Simulation summary

In2Al4P3Bi3 (P3m1) | HSE06 (remark: doubtful) | calculated direct band gap: 0.281 eV